1. InAlZnO₄ (space group #74): DFT (LDA) (remark: doubtful: it includes the strain energy of another functional's geometry) energy of mixing from ZnAl2O4 and ZnIn2O4 in the Fd-3m structure 67.89 meV/atom